Simulation summary

When sodium lead technetium fluoride (Na2PbTcF8) (space group P2/m) is calculated with DFT (r2SCAN), the dNN(Tc–F) is 1.94 Å, the dNN(Na–F) is 2.29 Å and the dNN(Pb–F) is 2.40 Å.

We ran DFT (r2SCAN) on the Ag-Zn-In compound AgZnIn2 (space group Amm2) and found that its DOS at the Fermi level is 0.30 per eV per atom.

When AlLiOS (space group Pmc21) is calculated with DFT (r2SCAN), the m*h,∥c is 0.85 m_e, the m*h,a is 1.3 m_e and the hole eff. mass (b direction) is 1.8 m_e.

When niobium vanadium germanide (Nb2VGe2) (space group P4/mbm) is calculated with DFT (r2SCAN), the optical dielectric constant (real part, 633 nm) is 0.12 and the dielectric loss factor ε″ at 633 nm wavelength is 21.

When ClLuO4Sb2 (space group P4/mmm) is calculated with DFT (r2SCAN), the electron effective mass mn* (density of states) is 0.29 m_e, the electron effective density of states (Nc) at 300 K is 3.9e+18 per cm³, the energy separation between the two lowest conduction bands is 2.05 eV, the effective hole mass is 0.85 m_e, the mh* (DOS) is 1.5 m_e and the valence-band effective DOS at 300 K is 4.7e+19 per cm³.

When indium hafnium tantalum oxide (InHfTaO6) (space group P-31c) is calculated with DFT (r2SCAN), the occupation n_5s per In atom is 0.5, the barycentre of the filled part of the In 5s band referenced to the valence band edge Ev is -5.01 eV, the occupation n_5p per In atom is 0.7, the barycentre of the filled part of the In 5p band referenced to the valence band edge Ev is -3.50 eV, the occupation n_5d per Hf atom is 1.7 and the barycentre of the filled part of the Hf 5d band referenced to the valence band edge Ev is -3.04 eV.

When PtGa2Cl8 (space group C2/m) is calculated with r2SCAN+rVV10 shifted to the HSE06 gap, the direct absorption onset at α = 1 μm⁻¹ is 4.01 eV, the theoretical absorption threshold measured from the band-gap energy is 0.21 eV, the direct absorption onset at α = 10 μm⁻¹ is 4.91 eV, the direct absorption coefficient at 589 nm is 0.00 per μm and the theoretical maximum power conversion efficiency of a 0.5 μm thick solar cell from direct absorption is 0.1 %.

When barium calcium platinum boride (BaCa2Pt7B2) (space group R-3m) is calculated with DFT (r2SCAN), the spectral width of the hyperbolic regime is 0.00 eV and the mean interband ε″ (800–2500 nm) is 44.

When CsPr(CO3)2 (space group P-1) is calculated with DFT (r2SCAN), the enthalpy of formation is -2.3 eV atom⁻¹.

When InSSeZr (space group R3m) is calculated with DFT (r2SCAN), the main component Vzz of the EFG tensor at In is 10.0 ×10²¹ V/m², the asymmetry parameter of the electric field gradient at In is 0.00, the absolute value of eQV_zz/h at the indium nucleus is 187 MHz, the highest nuclear quadrupole resonance frequency of indium is 31.2 MHz, the main component Vzz of the EFG tensor at Zr is -2.41 ×10²¹ V/m² and the asymmetry parameter of the electric field gradient at Zr is 0.00.

When MgAg6Ga4 (space group P-6m2) is calculated with DFT (r2SCAN), the occupation n_4d per Ag atom is 9.8, the normalized first moment of the occupied Ag 4d projected density of states about EF is -5.37 eV, the occupation n_4s per Ga atom is 1.4, the normalized first moment of the occupied Ga 4s projected density of states about EF is -6.46 eV, the occupation n_4p per Ga atom is 2.5 and the normalized first moment of the occupied Ga 4p projected density of states about EF is -3.37 eV.

When GaO8RbSe2 (space group C2/m) is calculated with DFT (r2SCAN), the main component Vzz of the EFG tensor at Rb is -4.27 ×10²¹ V/m², the asymmetry parameter of the electric field gradient at Rb is 0.38, the absolute value of eQV_zz/h at the rubidium nucleus is 13.8 MHz, the highest nuclear quadrupole resonance frequency of rubidium is 7.06 MHz, the main component Vzz of the EFG tensor at Ga is 1.40 ×10²¹ V/m² and the asymmetry parameter of the electric field gradient at Ga is 0.79.

When CoNb2S2Se4 (space group C2/m) is calculated with r2SCAN+rVV10, the volume per atom is 21 Å³/atom.

We ran DFT (r2SCAN) on AmK2O12Te3 (space group R-3m) and found that its magnetization M is 0.0 μB/atom.

When Ba3Np2VO9 (space group P-3m1) is calculated with hybrid DFT (HSE06), the theoretical VBM–CBM gap is 0.8 eV.

We ran r2SCAN+rVV10 on C6H12MnN8O4 (space group P-1) and found that its second-order elastic constant C11 is 34.1 GPa, its second-order elastic constant C12 is 14.8 GPa, its second-order elastic constant C13 is 9.2 GPa, its second-order elastic constant C22 is 24.0 GPa, its second-order elastic constant C23 is 19.4 GPa and its second-order elastic constant C33 is 38.0 GPa.